DFT results

Q: What does RPBE on rescaled rev-vdW-DF2 geometries give for inward diffusion of F into Si-terminated hexagonal MoSi2(10-11) (1.4 × 10¹⁴ F atoms/cm², migration from the most favorable site no deeper than 2.15 Å to the most favorable one 2.15–4.3 Å deep) (remark: not checked against measurements; the saddle leads to a state with a displaced host atom; not the effective barrier, as the route passes a lower minimum that would trap the atom)?
A: The energy of the saddle point relative to the starting site, without zero-point energy is 0.67 eV.

Q: What does rev-vdW-DF2 give for F out-diffusion at Al-terminated RuAl(100) (5.6 fluorine adatoms per square nanometer (4 per cell), all left on the surface but the most weakly bound, which reaches its best buried site no deeper than 2.15 Å from its best site 2.15 to 4.3 Å down) (remark: not checked against measurements; the shallow and deep sites lie at nearly one depth; the saddle leads to a state with another adatom moved; not the effective barrier, as the route passes a lower minimum that would trap the atom)?
A: The energy of the saddle point relative to the starting site, without zero-point energy is 0.01 eV.

Task: estimate the RPBE on rescaled rev-vdW-DF2 geometries result for P diffusion into the Si-terminated IrSi(011) surface (a, b, c labelled so that b < a < c, 1.3 P atoms per square nanometre, from the lowest-energy site no deeper than 2.15 Å to the lowest-energy site between 2.15 and 4.3 Å deep) (remark: not checked against measurements; a host atom moved far off its site; metastable, as a structure with a displaced host atom lies over 1 eV lower; a whole plane shifted sideways, so it may depend on the slab's size; the saddle leads to a state with a displaced host atom; not the effective barrier, as the route passes a lower minimum that would trap the atom).
Answer: energy of the saddle point relative to the starting site, without zero-point energy 1.44 eV

Q: What does rev-vdW-DF2 give for outward diffusion of F at the stepped Rh(211) surface (1.4 F atoms/nm², from its most stable site 2.15 to 4.3 Å deep to that up to 2.15 Å deep) (remark: not checked against measurements; metastable, as a structure with a displaced host atom lies lower; the saddle leads to a state with a displaced host atom; not the effective barrier, as the route passes a lower minimum that would trap the atom)?
A: The energy of the saddle point relative to the starting site, without zero-point energy is 0.20 eV.